{"compound": "a-TiO2", "system": "reaction Ti-O + CH3OH → Ti-OCH3 + H-O of one molecule with one Ti-O bond, at one 1.93 Å bond picked for a low product, with the attacked Ti bonded to 5 O, and the leaving O to 2 Ti at an angle of 155° to the bond", "method": "r2SCAN+rVV10", "remark": "this method missed its lab check on reaction energies; a learned potential made the glass; other bonds change too; the search is unsure in glasses with a metal; the attacked bond doesn't fully break; includes a lasting rearrangement of the glass", "G(products) − G(reactants) at 25 °C with each gas at 1 bar [eV]": 0.40, "G(products) − G(reactants) at 400 °C with each gas at 1 bar [eV]": 1.13, "G(products) − G(reactants) at 900 °C with each gas at 1 bar [eV]": 2.06}
{"compound": "a-MgSiO3", "system": "reaction Si-O + H2 → Si-H + H-O of one molecule with one Si-O bond, at one 1.73 Å bond picked as typical, with the attacked Si bonded to 4 O, and the leaving O to 2 Si and 1 Mg at angles of 94° and 158° to the bond", "method": "r2SCAN+rVV10", "remark": "this method missed its lab check on reaction energies; a learned potential made the glass; other bonds change too; the search is unsure in glasses with a metal", "G(products) − G(reactants) at 25 °C with each gas at 1 bar [eV]": 2.34, "G(products) − G(reactants) at 400 °C with each gas at 1 bar [eV]": 2.84, "G(products) − G(reactants) at 900 °C with each gas at 1 bar [eV]": 3.51}
{"compound": "phosphosilicate glass with one P to eight Si (modelled as Si32P4O74)", "system": "reaction P-O + HBr → P-Br + H-O of one molecule with one P-O bond, at one 1.56 Å bond picked as typical, with the attacked P bonded to 4 O, and the leaving O to 1 P and 1 Si at an angle of 127° to the bond", "method": "r2SCAN+rVV10", "remark": "this method missed its lab check on reaction energies; the glass is a bond-switching model", "G(products) − G(reactants) at 25 °C with each gas at 1 bar [eV]": 1.24, "G(products) − G(reactants) at 400 °C with each gas at 1 bar [eV]": 1.81, "G(products) − G(reactants) at 900 °C with each gas at 1 bar [eV]": 2.53}
{"compound": "a-InGaZnO4", "system": "reaction Ga-O + H2O → Ga-OH + H-O of one molecule with one Ga-O bond, at one 1.84 Å bond picked as typical, with the attacked Ga bonded to 4 O, and the leaving O to 2 Ga and 1 Zn at angles of 118° and 122° to the bond", "method": "r2SCAN+rVV10", "remark": "this method missed its lab check on reaction energies; a learned potential made the glass; other bonds change too; the search is unsure in glasses with a metal; the attacked bond doesn't fully break; includes a lasting rearrangement of the glass", "G(products) − G(reactants) at 25 °C with each gas at 1 bar [eV]": 1.17, "G(products) − G(reactants) at 400 °C with each gas at 1 bar [eV]": 1.84, "G(products) − G(reactants) at 900 °C with each gas at 1 bar [eV]": 2.69}